Compound; Symmetry; System; Theory; Remark; γ_surf [J m-2]
tetragonal CuGaZr4; P4/mcc; (101)-oriented surface, 6.1 Å thick film; HSE06; doubtful: it includes the strain energy of another functional's geometry; 1.74